Simulation summary

When the first intermediate in the aqueous cleavage of the Si-O bond of Si(OH)3-OH by water (helped by F⁻) (3 further explicit waters, etchant at 1 mol/L, associative path; at this point: adduct) is calculated with B3LYP-D4/C-PCM, the d(Si–O) for the bond to the leaving group is 1.690 angstrom.
When the second intermediate in the aqueous cleavage of the Si-O bond of SiF3-OSi(OH)3 (a cluster model of SiO2) by water (helped by F⁻) (3 further explicit waters, etchant at 1 mol/L, associative path; at this point: adduct) is calculated with B3LYP-D4/C-PCM, the d(Si–O) for the bond to the leaving group is 1.701 angstrom.
When the intermediate in the aqueous cleavage of the Si-O bond of Si(OH)3-OAs(OH)2 (a cluster model of arsenic-doped oxide) by H3PO4 with H3O⁺ (3 further explicit waters, etchant at 1 mol/L, its parts already together, associative path; at this point: adduct) is calculated with B3LYP-D4/C-PCM, the d(Si–O) for the bond to the leaving group is 1.638 angstrom.
When the second intermediate in the aqueous cleavage of the Si-O bond of Si(OH)3-OSi(OH)3 (a cluster model of SiO2) by HF (2 further explicit waters, etchant at 1 mol/L, associative path; at this point: adduct) is calculated with B3LYP-D4/C-PCM, the d(Si–O) for the bond to the leaving group is 1.984 angstrom, the Si–F bond distance (new bond) is 1.675 angstrom and the angle of the new bond relative to the bond to the leaving group is 179 deg.